Task: estimate the HSE06 result for BaNi3 [R-3m].
Answer: calculated band gap 0.00 eV

Task: estimate the PET-OMat-S (machine-learned potential) result for PbGeSi2O8 [Immm].
Answer: polycrystalline shear modulus in the Voigt-Reuss-Hill approximation 85.55 GPa, E_Hill 224.7 GPa, ν (Hill average) 0.314, speed of sound (longitudinal, polycrystalline) 7.012 km/s, transverse elastic wave velocity in the polycrystal 3.655 km/s and θD from the mean sound velocity 564.6 K

Task: estimate the LDA result for Zr2AlC [R-3m, rhombohedral].
Answer: formation energy per atom -0.71 eV atom⁻¹

Task: estimate the LAK result for ordered Ta0.5Nb0.5W [F-43m, cubic].
Answer: formation energy per atom -0.02 eV atom⁻¹

Q: What does PBEsol give for InGaBP3 [P3m1, trigonal]?
A: The bulk modulus B is 88 GPa.

Experiment gives SnS2 (P-3m1) a = 3.649, c = 5.902 Å (single crystal, grown by chlorine vapor transport, 730-680 C, X-ray diffraction). Experiment gives unstrained SnS2 (hexagonal, P-3m1) a density of 4.5 g/cm³.
Task: estimate the r2SCAN+D3(BJ) result for 1T-SnS2 (+1.6% uniaxial strain along [11-20]).
Answer: unit-cell edge length a 3.662 angstrom, c 5.916 angstrom, theoretical density 4.375 g cm⁻³, mean nearest-neighbour distance 2.559 angstrom, minimum first-shell coordination distance d_min of Sn 2.559 angstrom and maximum first-shell bond length around tin 2.583 angstrom

Q: What does TPSS give for SnGe4Si [P3m1, trigonal] (remark: doubtful: it includes the strain energy of another functional's geometry)?
A: The formation energy per atom is 0.07 eV atom⁻¹.

Q: What does PET-MAD-S 1.6 (machine-learned potential) give for ZrNb2 [Cmcm, orthorhombic]?
A: The bulk modulus B is 105 GPa.

Task: estimate the r2SCAN result for LaTe2 [C2/m, monoclinic] (remark: without LO-TO splitting).
Answer: highest phonon wavenumber at q = 0 (without LO–TO splitting) 151 1/cm

Q: What does r2SCAN give for Ag2LaYSe4 [P2/m] (on the lattice of Na2LaYSe4) (remark: without LO-TO splitting)?
A: The highest phonon wavenumber at q = 0 (without LO–TO splitting) is 179 1/cm.

Task: estimate the r2SCAN result for Cu2TiS3 [C2/m, monoclinic].
Answer: calculated band gap 0.41 eV

Q: What does PBEsol give for ordered In0.5Ga0.5N [R-3m, rhombohedral] (at 3 GPa)?
A: The volume per atom is 10.8 Å3/atom.

Q: What does r2SCAN give for TaNiCo [P63/mmc, hexagonal]?
A: The formation energy per atom is -0.11 eV atom⁻¹.

Task: estimate the rVV10 result for HfSe2Cl2 [P-1, triclinic].
Answer: me* 0.91 m₀

In experiments on unstrained CdSe (P63mc), the density is 5.74 g/cm³ (300 K).
Task: estimate the r2SCAN result for CdSe [Fm-3m] (+2% biaxial strain in the (001) plane).
Answer: theoretical density 6.745 g cm⁻³, mean nearest-neighbour distance 2.802 angstrom, minimum first-shell coordination distance d_min of Se 2.802 angstrom, maximum first-shell bond length around selenium 2.900 angstrom and strain perpendicular to the (001) plane -1.434 %

Q: What does mBEEF give for Ti2Rh [I4/mmm] (-3% uniaxial strain along [001], other dimensions held)?
A: The density of states within about 0.2 eV of the Fermi energy is 0.414 states/eV per atom, the average band velocity magnitude at EF is 4.355 10⁵ m/s, the E_strained − E_unstrained is 14.97 meV per atom and the applied uniaxial stress (σ > 0 for tension) is -8.691 GPa.

Q: What does mBEEF give for InSn [P-1, triclinic]?
A: The volume per atom is 26.4 Å3/atom.

Task: estimate the HSE06 result for ordered W0.5Mo1.5Ta [Cmm2, orthorhombic].
Answer: calculated band gap 0.00 eV

Task: estimate the SevenNet-l3i5 (machine-learned potential) result for RbCa2TaO5 [Immm, orthorhombic] (remark: without LO-TO splitting).
Answer: highest phonon wavenumber at q = 0 (without LO–TO splitting) 706 1/cm

Q: What does PBEsol give for ordered Sr2Cd0.5Hg0.5As2 [Cm, monoclinic] (+0.5% biaxial strain in the (001) plane) (remark: without LO-TO splitting)?
A: The highest phonon wavenumber at q = 0 (without LO–TO splitting) is 179 1/cm.

Task: estimate the LDA result for Mo3RhPt2 [P4/mmm, tetragonal] (on the lattice of Ta3RhPt2).
Answer: density of states within about 0.2 eV of the Fermi energy 0.945 states/eV per atom

Task: estimate the EAM (force field) result for Mg2AgAl [P63/mmc, hexagonal].
Answer: elastic tensor component C44 12.98 GPa, ν (Hill average) 0.375, speed of sound (longitudinal, polycrystalline) 4.579 km/s, transverse elastic wave velocity in the polycrystal 2.045 km/s and θD from the mean sound velocity 249.0 K

Q: What does PBEsol give for CaZr2SO8 [Cmmm, orthorhombic]?
A: The lowest optical phonon frequency at Γ (imaginary shown as negative) is 30.39 1/cm, the average ε∞ is 4.710 and the static refractive index n(0) averaged over directions is 2.170.

Q: What does HSE06 give for BaRu2Cd [R-3m]?
A: The volume per atom is 26.0 Å3/atom.

Task: estimate the MACE-MPA-0 (machine-learned potential) result for Zr4AlN3 [Pm-3m, cubic].
Answer: bulk modulus B 171 GPa

Task: estimate the r2SCAN result for Rh2GeSb [Pmc21, orthorhombic].
Answer: λ 0.227 and electron mean free path (EMFP) at 300 K 12.71 nm

Q: What does PBEsol give for FrLaO2 [P63/mmc, hexagonal]?
A: The calculated Eg^dir is 2.769 eV.

Q: What does r2SCAN give for Cs2K2OIBr [I4mm, tetragonal] (on the lattice of Cs2Rb2OIBr) (remark: without LO-TO splitting)?
A: The highest phonon wavenumber at q = 0 (without LO–TO splitting) is 281 1/cm.

Q: What does AM05 give for ordered La3As1.5P0.5 [Cm, monoclinic] (+0.5% uniaxial strain along [100])?
A: The density of states within about 0.2 eV of the Fermi energy is 0.881 states/eV per atom.

Task: estimate the PBEsol result for RuRh2Zn [Cmmm, orthorhombic].
Answer: bulk modulus B 256 GPa

Q: What does TM give for Mg5Au3 [Cmmm, orthorhombic]?
A: The calculated band gap is 0.00 eV.

Q: What does HSE06 give for Hf5SnSe12 [F222, orthorhombic]?
A: The formation energy per atom is -1.25 eV atom⁻¹.